Computed values

We ran r²SCAN+rVV10 on ZrCp(NMe2)3 adsorbed on bare cubic TaN(100), distorted (molecular adsorbate, areal density 0.65 nm⁻²) (remark: the thin slab distorts; the surface is metastable, as it has a lower form) and found that its shortest bond from adsorbate N to surface Ta is 2.30 Å, its shortest bond from adsorbate Zr to surface N is 2.11 Å, its largest change in Zr-N bond length on adsorption is 0.336 Å, its largest change in Zr-C bond length on adsorption is 0.128 Å and its largest change in C-N bond length on adsorption is 0.028 Å.